Calculated properties

Compound & Space group & System & Functional & Remark & Result & experiment \\
\hline
LiVF6 & C2/m & +2.4% uniaxial strain along [001] & PBEsol & - & ΔE vs. the undeformed cell 0.481 meV/atom & - \\
In6P3SbAs2 & Cm & - & r2SCAN & - & atomic volume 28 A^3/atom & - \\
ZnTiN2 & P3m1 & - & PET-OMat-S+D3(BJ) (machine-learned potential) & - & atomic volume 11 A^3/atom & - \\
PtHgS2 & P3m1 & - & r2SCANh & - & calculated bandgap energy 1.3 eV & - \\
ZrSnBr8 & P2 & - & r2SCAN+D3(BJ) & - & formation energy per atom -1.4 eV/atom & - \\
Mg6AgGa2 & P-62m & - & r2SCAN & - & density of states within about 0.2 eV of the Fermi energy 0.327 states/eV per atom & - \\
InSe & C2/m & +1.5% biaxial strain parallel to (100) & HSE06+D3 & - & calculated smallest valence-to-conduction band gap at the same k-point 2.099 eV & unstrained InSe (rhombohedral, R3m): smallest direct gap 1.35 eV \\
Sc3YAl8 & P3m1 & - & AM05 & doubtful: it includes the strain energy of another functional's geometry & formation energy per atom -0.5 eV/atom & - \\
Rb3K3Te2SSe3 & R3 & - & PET-OMat-S (machine-learned potential) & - & transverse elastic wave velocity in the polycrystal 1.413 km s⁻¹; Debye temperature from elastic wave velocities 136.7 K & - \\
Sr2TiNbO6 & I4/m & - & MACE-MPA-0 (machine-learned potential) & - & formation energy per atom -3.1 eV/atom & - \\
Ba2NbO4 & I4/mmm & - & PBEsol & - & bulk modulus 126 GPa & - \\
Ca2OS & R-3m & - & PBEsol & - & formation energy per atom -2.5 eV/atom & - \\
Fe5Ga & C2/m & uniaxially strained by +2.4% along [010] & PET-OMat-S (machine-learned potential) & - & ΔE vs. the undeformed cell 3.923 meV/atom; uniaxial stress (+ tensile, − compressive) 4.426 GPa & - \\
Ca3SnF2 & Cmcm & +0.8% biaxial strain parallel to (001) & PBEsol & - & ΔE vs. the undeformed cell 0.688 meV/atom; mean biaxial stress (tension positive) 0.611 GPa & - \\
BaSrCdMoO6 & F-43m & on the lattice of BaSrZnMoO6 & DD-PBE0 & - & calculated bandgap energy 3.9 eV & - \\
MgCu2SnSe4 & I-4 & - & r2SCAN & doubtful: the gap is so narrow that the bands may be inverted & effective mass of electrons 0.06 m0 & - \\